Calculated properties

Formula & Space group & System & Theory & Remark & Result \\
\hline
nickel monoaluminide & Pm-3m & random distribution of interstitial carbon, 11.8 for every 100 lattice sites, starting position chosen with an ML potential & r2SCAN on PBEsol geometries & the interstitials may not be on their most stable site; many interstitials left their starting site; many defects may have changed form on relaxing; a cell changed shape, which a film might not allow & approximate percentage of the projected density of states at E$_{F}$ on Ni atoms 85 %; approximate percentage of the projected density of states at E$_{F}$ on Al atoms 7 %; approximate percentage of the projected density of states at E$_{F}$ on C atoms 8 % \\
purple plague & Fm-3m & randomly located gold vacancy defects (V_Au), 17% of Au sites, equivalent to 5.8 per 100 total lattice sites & r2SCAN on PBEsol geometries & many defects may have changed form on relaxing & approximate percentage of the projected density of states at E$_{F}$ on Al atoms 45 %; approximate percentage of the projected density of states at E$_{F}$ on Au atoms 55 % \\